DFT results

formula  functional  remark  log10 k$_b$ (s⁻¹ per site, unit coverages) at 300 °C
surface reaction RhCl(PF3)2* + Al* ⟶ Rh(PF3)2* + AlCl* on the Rh(211) slab  harmonic transition-state theory on r2SCAN+rVV10//rev-vdW-DF2  the same calculation in rev-vdW-DF2 missed its lab check on barriers; the barrier may be far too high, as the path may not begin at the reactant's lowest pose; the path may not begin at the reactant's pose; the slab's lower magnetic state isn't used; further bonds break past the saddle  0.8